{"compound": "RbGd2H2S2", "space_group": "R-3m", "system": "compare: mixture", "method": "BEEF-vdW", "E_f (BEEF-vdW) [eV/atom]": -1.328, "Bayesian error estimate for the energy of formation (BEEF-vdW) [eV/atom]": 0.131, "ensemble error estimate for the energy with respect to the mixture of competing phases [meV/atom]": 4, "fraction of the ensemble in which it is lower in energy than the mixture of competing phases [%]": 0.00}
{"compound": "LiMg5Nb5O17(SO4)", "space_group": "Cc", "system": "compare: mixture", "method": "BEEF-vdW", "E_f (BEEF-vdW) [eV/atom]": -2.545, "Bayesian error estimate for the energy of formation (BEEF-vdW) [eV/atom]": 0.240, "ensemble error estimate for the energy with respect to the mixture of competing phases [meV/atom]": 39, "fraction of the ensemble in which it is lower in energy than the mixture of competing phases [%]": 9}
{"compound": "majindeite (Mg2Mo3O8)", "system": "compare: mixture", "method": "BEEF-vdW", "E_f (BEEF-vdW) [eV/atom]": -2.223, "Bayesian error estimate for the energy of formation (BEEF-vdW) [eV/atom]": 0.275, "ensemble error estimate for the energy with respect to the mixture of competing phases [meV/atom]": 43, "fraction of the ensemble in which it is lower in energy than the mixture of competing phases [%]": 100}
{"compound": "W6Re2PtC7", "space_group": "P-6m2", "system": "compare: mixture", "method": "BEEF-vdW", "E_f (BEEF-vdW) [eV/atom]": -0.074, "Bayesian error estimate for the energy of formation (BEEF-vdW) [eV/atom]": 0.139, "ensemble error estimate for the energy with respect to the mixture of competing phases [meV/atom]": 14, "fraction of the ensemble in which it is lower in energy than the mixture of competing phases [%]": 0.00}